Crystal, Symmetry, System, Functional, Remark, Result
"a-Si2N2O with NH2, OH and NH surface densities of 1.7, 3.4 and 3.4 nm⁻²", -, "SnCl4 adsorbed, at a gas pressure of 10 Pa, in a 1.18 nm² simulation cell", transition-state theory on rev-vdW-DF2//r²SCAN+rVV10, not checked against measurements; one patch of a glass that a learned potential made; the slab has a lower form, "log10 of the fractional coverage of physisorbed or chemisorbed intact molecules in equilibrium with the gas at 250 °C, not counting reactions -4.8"
bare Mo(110), -, "H2 adsorbed on a full inhibitor layer of pyrrole (bound by pyrrole → C4H4N* + ½ H2; 4.6 per nm²), 1.54 nm² cell", r²SCAN+rVV10, this method missed its lab check on layers' densities and losses, ΔE_ads for the molecularly adsorbed state (negative = stable) -0.08 eV
"HfO2 in the tetragonal P42/nmc structure with Cd replacing 6.25% of the cations, charge-balanced by vacancies on 3.12% of the O sites", -, "cell and ions relaxed to zero stress, single Hf30Cd2O62 SQS cell", HSE06 on r²SCAN+rVV10 geometries, "not checked against measurements; the tetragonal cell is distorted, and is tetragonal only on average", calculated bandgap energy (counting any defect levels) 5.17 eV
amorphous gallium zinc oxide with an atomic Ga:Zn ratio of 1:2, -, "Zn atom (neighbours O at 1.85, 1.94 and 2.09 Å; H at 1.83 Å; nearest metal Zn at 2.69 Å; 1.83 Å from the defect) at an O vacancy holding two H (charge +2; as one H on metal and a hydroxyl; the missing O was bonded to 1 Ga and 3 Zn; nearest metals Ga at 1.9 Å, Zn at 1.9 Å, Zn at 2.1 Å, Zn at 2.8 Å and Zn at 3.3 Å)", LAK on r²SCAN geometries, such values missed their lab check; a learned potential made the glass, C_Q(⁶⁷Zn) -35.5 MHz; asymmetry parameter of the nuclear quadrupole interaction 0.40
amorphous In-Ga-Zn oxide (In:Ga:Zn = 4:1:1), -, "O atom (bonded to 3 In and 1 Ga; 3.85 Å from the defect) at interstitial H (charge -1; as H on metal; nearest metals In at 1.7 Å, In at 2.1 Å, In at 3.1 Å, Ga at 3.2 Å and Ga at 3.4 Å)", LAK on r²SCAN geometries, such values missed their lab check; a learned potential made the glass; usually not the lowest form at this charge, ¹⁷O QCC (C_Q) 2.40 MHz
amorphous In-Zn oxide (In:Zn = 2:1), -, "O atom (bonded to 2 In and 1 Zn at 1.90 to 2.15 Å), defect-free, quenched sample 2", r2SCAN meta-GGA, such values missed their lab check; a learned potential made the glass, ¹⁷O QCC (C_Q) 4.81 MHz; asymmetry parameter of the nuclear quadrupole interaction 0.69
bare α-Al2O3(0001), -, "etch step *Al + *OH + HBr(g) → *Al-Br + H2O(g) (HBr turning OH into H2O; once the site has reacted with 1 HBr), 1.37 nm² cell", HSE06-D3(BJ)//r²SCAN+rVV10, -, "calculated thin-slab bandgap (before the etch step, surface states included) 5.66 eV; slab HOMO energy vs. vacuum before the reaction step -7.54 eV; LUMO level of the slab before the etch step (E_vac = 0) -1.88 eV; calculated thin-slab bandgap (transition state, surface states included) 5.68 eV; calculated post-step slab gap (thin slab, incl. surface states, free of gaseous products) 4.90 eV; E_HOMO of the reacted slab (E_vac = 0, any gas product removed) -7.44 eV"
reaction CH3N(CH3)CHC(CH3)O* → CH3N(CH)CH3* + CH3CO* on Ni-terminated δ-Ni2Si(100) (axes b < a < c), -, -, optB88-vdW//rev-vdW-DF2, the same calculation in rev-vdW-DF2 missed its lab check, activation energy from the adsorbed reactant 1.35 eV
surface-bound Al(N(CH3)2)I on the aluminum/scandium-terminated (111) facet of Al3Sc, -, -, rev-vdW-DF2, -, net QTAIM charge on the adsorbate -0.30 e; adsorption-induced work function change at a coverage of one adsorbate per 1.16 nm² 0.08 eV; highest-frequency harmonic mode of the adsorbate 2975 cm-1
L12 ScGa3, -, -, TASK, not checked against measurements, ρλ at constant λ 9.44 ×10⁻¹⁶ Ω m²
amorphous In-Ga-Zn oxide (In:Ga:Zn = 1:3:6), -, "Zn atom (bonded to 4 O; 3.37 Å from the defect) at an O vacancy holding one H (charge -1; as H on metal; the missing O was bonded to 1 In, 1 Ga and 1 Zn; nearest metals Ga at 2.1 Å, Zn at 2.3 Å, Zn at 3.1 Å, In at 3.4 Å and Zn at 3.5 Å)", r2SCAN meta-GGA, "such values missed their lab check; a learned potential made the glass; it may ionize in a larger cell; metals trap two of the electrons, and in HSE06 such forms are almost never as stable as charge +1", C_Q(⁶⁷Zn) -14.0 MHz; asymmetry parameter of the nuclear quadrupole interaction 0.57
"free-standing rs-ZnO(100) (bulk space group Fm-3m, thickness of 5 cation layers)", -, bare surfaces, HSE06 on r²SCAN+rVV10 geometries, this method missed its lab check; the k-mesh can miss a band edge, bulk-referenced ionization potential (average of the two surfaces) 5.93 eV
CH3NCH* dissociation into CH3N* + CH* on the silicon-terminated (210) surface of HfSi (b < c < a setting), -, -, rev-vdW-DF2, not checked against measurements, reaction energy for separately adsorbed reactants and products -0.93 eV
a free-standing (001) film of 6 cation layers cut from polar orthorhombic (Pca21) ZrO2, -, "polar axis c, at +3% biaxial strain, bare, faces named by its polarization as cut", r²SCAN+rVV10, not checked against measurements, bulk energy change from the unstrained monoclinic (P21/c) phase to the parent crystal at the slab's strain 111.5 meV per cation
amorphous InGaZnO_x (In/Ga/Zn molar ratio 1/1/4), -, "Zn atom (bonded to 4 O; 3.98 Å from the defect) at an O vacancy holding one H (charge -1; as H on metal; the missing O was bonded to 1 In and 2 Zn; nearest metals Zn at 1.9 Å, Zn at 1.9 Å, In at 2.5 Å, Zn at 3.0 Å and Ga at 3.1 Å)", r2SCAN meta-GGA, "not checked against measurements; a learned potential made the glass; metals trap two of the electrons, and in HSE06 such forms are almost never as stable as charge +1; includes a lasting rearrangement of the glass; without the cell's charged background, about 0.2 eV higher per unit of positive charge; with the core hole its sign may differ", "Zn 1s binding energy shift without final-state effects, relative to the Zn average in the defect-free film 0.58 eV; initial-state contribution to the Zn 1s binding energy shift, referenced to the same atom with no defect present -0.25 eV"
TMA on the clean IrO2(110) surface, -, "coverage 0.83 × 10¹⁴ cm⁻², molecular state", r²SCAN+rVV10, "the thin slab distorts; at best metastable, as a reacted form is lower in r2SCAN+rVV10", shortest bond from adsorbate C to surface Ir 2.41 Å; shortest bond from adsorbate H to surface Ir 1.96 Å; largest C-H bond length change upon adsorption 0.037 Å; largest Al-C bond length change upon adsorption -0.023 Å
monoclinic HfO2, P21/c, "Te on O's site, charge 0, on the O site with 3 Hf at 2.04 to 2.14 Å, atom: O with 4 Hf at 2.03 to 2.27 Å, 4.4 Å from the defect", HSE06 ΔSCF on r²SCAN geometries, such values missed their lab check, O 1s core-level shift relative to the same site in the perfect crystal 0.41 eV; O 1s core-level binding energy shift relative to the average over O sites in the perfect crystal 0.67 eV
the aqueous half-reaction [Cu(C2H3O2)(H2O)5]⁺ + e⁻ ⇌ [Cu(C2H3O2)(H2O)] + 4 H2O, -, "ligand, in any protonation state: acetate", ωB97M-V/SMD//B3LYP-D4 with no outer waters and a literature proton hydration energy, this method missed its lab check; the method's mean absolute error on like measurements is 0.49 V, standard electrode potential vs SHE 0.59 V
a-SiO2 with an OH site density of 4.1 sites/nm², -, "dimethylbis(methylcyclopentadienyl)hafnium adsorbed on a full inhibitor layer of acetic acid (bound by AcOH + OH* → C2H3O2* + H2O; 3.4 per nm²), less one molecule per cell,, 1.45 nm² supercell", transition-state theory on optB88-vdW//r²SCAN+rVV10, not checked against measurements; one patch of a glass that a learned potential made; the slab has a lower form; with estimated vibrations, Arrhenius desorption activation energy of the intact molecule at 250 °C 0.91 eV; log10 of the rate constant for non-dissociative desorption in s⁻¹ at 150 °C 7.5; log10 of the rate constant for non-dissociative desorption in s⁻¹ at 250 °C 9.6; log10 of the rate constant for non-dissociative desorption in s⁻¹ at 350 °C 11.0
"β-phase Si3N4(0001) with 6.0 nm⁻² NH2 and 6.0 nm⁻² NH, with 6.0 nm⁻² NH2 exchanged for Cl", -, 1.50 nm² surface cell, r²SCAN+rVV10, -, "modification-induced vacuum level shift, measured against the potential deep inside the slab 2.25 eV"
Sc-substituted polar orthorhombic HfO2 with Sc on 12.5% of cation sites and 3.12% of the O sites vacant to compensate it, -, "(001) film, in-plane biaxial strain +2%, a single quasi-random Hf28Sc4O62 configuration", DFT (PBEsol), not checked against measurements, a-axis lattice constant 5.306 Å; unit-cell parameter b 5.128 Å; lattice parameter c 4.994 Å
Cu2O(100) with 5.6 bridging OH/nm² (model of native copper oxide), -, "reaction [C6H6N]* + HfCl4 → Cl* + [C6H6N]HfCl3 at a full inhibitor layer of aniline (bound by aniline + OH* → C6H6N* + H2O; 4.2 per nm²), at a gas pressure of 10 Pa, in a 1.43 nm² simulation cell", transition-state theory on optB88-vdW//r²SCAN+rVV10, "not checked against measurements; from a constrained structure, not a true saddle; in the adsorbed product the ligand only bridges to the surface; with estimated vibrations", log10 of the reverse rate constant in s⁻¹ at 250 °C 7.5
amorphous indium zinc oxide with an atomic In:Zn ratio of 1:5, -, "Zn atom (bonded to 5 O at 1.93 to 2.34 Å), no defects, quench #2", r²SCAN with semicore states, such values missed their lab check; a learned potential made the glass, C_Q(⁶⁷Zn) -20.0 MHz
diamond-cubic Ge, Fd-3m, "H on Ge's site, charge -3, H relaxed off the site, like an interstitial beside a vacancy", DFT (PBEsol), "rough, as its electronic state depends on the k-points; the host's gap nearly or wholly closes in this functional; rough, as an atom is too loosely held to be harmonic; sensitive to a small gap between the defect's levels", H–Ge stretching force constant for the nearest Ge among the neighbors of H and of its initial site 12.0 eV/Å²; H–Ge stretching force constant for the 2nd to 4th nearest Ge among the neighbors of H and of its initial site 0.1 eV/Å²